## Fddd Sc2Se3(001)/F-43m BP(110)
r2SCAN+rVV10 results
work of separation: 0.381 J/m²
shortest distance across: 2.13 Å
interface dipole: -0.693 eV

## I41/a CaMoO4(001) on Fm-3m CaO(100)
r2SCAN+rVV10 results
work of separation: 0.511 J/m²
shortest distance across: 2.31 Å
interface dipole: 1.06 eV

## P63/mmc Re(10-10)/I4/mmm Sr3Ti2O7(001)
r2SCAN+rVV10 results
remark: this method failed a lab check: work of separation
work of separation: 1.42 J/m²

## P-3m1 Pr2O2S(01-11) on I-42d CuGaS2(101)
r2SCAN+rVV10 results
work of separation: 0.643 J/m²
shortest distance across: 1.93 Å
interface dipole: -0.866 eV